Simulation summary

crystal & symmetry & functional & result \\
\hline
cubic TiPtZn2 & No. 216 & r²SCAN & E_form -0.6 eV atom⁻¹ \\
CaAuIn4 & Cmcm & r²SCAN & lightness (L*) 87; CIE a* 2; colour coordinate b* 0.00; chroma in the CIE L*a*b* colour space 2 \\